Simulation summary

According to LAK on r2SCAN geometries, an O vacancy holding one H (charge 0; as H on metal; the missing O was bonded to 1 In, 1 Ga and 1 Zn; nearest metals Ga at 1.8 Å, In at 2.0 Å, Zn at 2.5 Å, Zn at 2.8 Å and Ga at 3.6 Å) in amorphous-phase InGaZnO4 (remark: not checked against measurements; a learned potential made the glass; it may ionize in a larger cell; this form is never the stable one in HSE06) has an RMS field spread σ_B of the whole In, Ga and H EPR hyperfine pattern about its center of gravity of 617.6 mT, a residual In, Ga and H hyperfine-induced ESR width without the dominant nucleus (SD of the full spectrum about its centre) of 14.7 mT and an effective fraction of the ~170-atom cell over which the spin is delocalised (participation ratio) of 0.028.